DFT results

bare monoclinic-phase HfO2 (001) substrate, surface O atom (bonded to Hf, and to Al of the adsorbate; 0.7 Å above the adsorbate-free surface's top heavy atom) beside reacted AlCl3 (split into AlCl2 (on Hf and O) and Cl (on Hf)), at a coverage of 0.95/nm² by r2SCAN on r2SCAN+rVV10 geometries (remark: the surface is metastable, as it has a lower form; other products may be lower) → Q_Bader of O (ground state) -1.40 e, Bader charge of O with the core hole (hole charge included) -0.80 e
hydroxylated monoclinic ZrO2 (-111) facet with 4.5 μ-OH groups per nm², surface O atom (bonded to 3 Zr, and to Hf of the adsorbate; 1.0 Å below the adsorbate-free surface's top heavy atom) beside the adsorbed product of the step O-Hf(NEtMe)3* + H2O → O-Hf(NEtMe)2(OH)* + HNEtMe (earlier: Hf(NEtMe)4 binds at O-H and loses NEtMe as HNEtMe), at a coverage of 0.75/nm² by r2SCAN on r2SCAN+rVV10 geometries (remark: the product may have lower forms) → Q_Bader of O (ground state) -1.36 e, Bader charge of O with the core hole (hole charge included) -0.84 e
hexagonal La2O3 (P-3m1), F on O's site next to Zr on La's site, charge 0, on the O site with 6 La at 2.73 Å by DFT-r2SCAN → atoms-in-molecules (AIM) charge of one oxygen atom 4.3 Å from the defect's center -1.37 e, atoms-in-molecules (AIM) charge of one lanthanum atom 5.1 Å from the defect's center 2.08 e
beta-gallia (C2/m, no. 12), substitutional sulfur impurity at the oxygen site paired with a substitutional zinc impurity at the gallium site, +3 charge state, on the gallium site coordinated by 6 O at 1.94 to 2.08 Å and the oxygen site coordinated by 4 Ga at 1.87 to 2.07 Å by DFT-r2SCAN → atoms-in-molecules (AIM) charge of one oxygen atom 2.0 Å from the defect's center -1.28 e, atoms-in-molecules (AIM) charge of one oxygen atom 2.1 Å from the defect's center -1.28 e, average partial charge from Bader analysis of 2 oxygen atoms 2.3 Å away from the defect center -1.29 e, atoms-in-molecules (AIM) charge of one oxygen atom 2.7 Å from the defect's center -1.27 e, average partial charge from Bader analysis of 2 gallium atoms 2.9 Å away from the defect center 1.95 e, atoms-in-molecules (AIM) charge of one oxygen atom 3.0 Å from the defect's center -1.28 e
hydroxylated α-Al2O3(0001), with 15.3 bridging OH per nm², surface O atom (bonded to H and 2 Al, and to Al of the adsorbate; donating an H bond to O; 0.1 Å above the adsorbate-free surface's top heavy atom) beside the adsorbed product of the step O-AlEt2* + H2O2 → O-AlEt(OEt)* + H2O (earlier: AlEt3 monomer binds at O-H and loses Et as C2H6), coverage 0.73 per nm² by r2SCAN on r2SCAN+rVV10 geometries (remark: the product may have lower forms) → Q_Bader of O (ground state) -1.56 e, Bader charge of O with the core hole (hole charge included) -0.94 e
a-SiO2 with F coverage of 4.1 nm⁻², O atom (bonded to C and Hf, and to Si of the surface) of intact adsorbed Hf(MeCp)2Me(OMe), at a coverage of 0.69/nm² by r2SCAN on r2SCAN+rVV10 geometries (remark: one small patch, and a learned potential made the glass; the surface is metastable, as it has a lower form; partly dissociated, with a bond stretched by over 18%) → Q_Bader of O (ground state) -1.36 e, Bader charge of O with the core hole (hole charge included) -0.79 e, increase in the adsorbate's Bader electron population with the core hole (an overestimate of the charge transfer) 0.14